Task: estimate the transition-state theory on rev-vdW-DF2//r²SCAN+rVV10 (no better than guessing on published processes) result for the initial uptake of tetraisopropoxohafnium after the inhibitor bis(dimethylamino)dimethylsilane (100 Pa; a full layer wherever it stays) on clean Cu(111) surface versus an a-SiO2 surface with 4.1 OH groups per nm² (precursor at 10 Pa) (remark: this method missed its lab check on sticking probabilities; first steps on ideal surfaces, not a film's selectivity; one patch of a glass that a learned potential made; the limits are for a further step that takes 1 s or no time; the slab has a lower form; this approach missed its lab check on selectivity; uptake on Cu(111) may be too high; uptake on SiO2 may be too high).
Answer: lower bound on log10(r_uptake on Cu(111) / r_uptake on SiO2) at 150 °C 7.6, lower bound on log10(r_uptake on Cu(111) / r_uptake on SiO2) at 250 °C 6.3, upper bound for the uptake rate on Cu(111) relative to that on SiO2, as log10, at 150 °C 10.4 and upper bound for the uptake rate on Cu(111) relative to that on SiO2, as log10, at 250 °C 9.4